B2 AuZn (space group Pm-3m)
functional: LDA
N(E) within ~0.2 eV of EF: 0.231 states/eV per atom
average Fermi velocity: 14.92 10⁵ m/s

LiTiO2 (space group I41/amd), on the lattice of LiInO2
functional: PBE
N(E) within ~0.2 eV of EF: 0.586 states/eV per atom
spin polarisation in the vicinity of the Fermi level: 96.98 %
largest atomic spin magnetic moment: 0.779 Bohr magnetons

LaCo₂B₂ (space group I4/mmm), uniaxially strained by +3% along [001], zero transverse strain
functional: r2SCAN
N(E) within ~0.2 eV of EF: 0.427 states/eV per atom
direction-averaged Drude plasma frequency: 3.777 eV
in-plane Drude plasma frequency: 3.610 eV
free-carrier plasma energy in the c direction: 4.092 eV
bulk resistivity × MFP, directional mean: 14.70 10⁻¹⁶ Ω m²
ab-plane ρ × λ: 15.90 10⁻¹⁶ Ω m²

B2 CuSc (space group Pm3̄m)
functional: optB88-vdW
N(E) within ~0.2 eV of EF: 0.685 states/eV per atom
average Fermi velocity: 4.855 10⁵ m/s